* tetragonal barium peroxide (I4/mmm), -0.75% uniaxial strain along [110]: CHGNet 0.3.0 (machine-learned potential) strain energy Es 0.394 meV atom⁻¹, longitudinal stress in uniaxial tension (+) or compression (−) -0.925 GPa
* AsSeCl (P21/m): CAM-B3LYP computed Eg^dir 3.921 eV
* SrGeAs2O8 (C2/m): GW (G0W0@HSE06) computed Eg^dir 6.508 eV
* Ag2ScF5 (Immm), at 6 GPa: DFT-r2SCAN cell volume per atom 13 Å³ per atom
* Si3Ge2Sn (I-4m2), -2.4% uniaxial strain along [001]: vdW-DF3-opt2 cell volume per atom 23 Å³ per atom
* BeZnSTe (R3m), +1.6% uniaxial strain along [0001]: DD-RSH-CAM computed Eg^dir 1.790 eV
* PdPtGeSi (Pmc21): DFT-HSE06 (remark: doubtful: it includes the strain energy of another functional's geometry) formation enthalpy -0.6 eV atom⁻¹
* Ni2Sn (Pmmn): DFT (LDA) (remark: doubtful: it includes the strain energy of another functional's geometry) formation enthalpy 0.0 eV atom⁻¹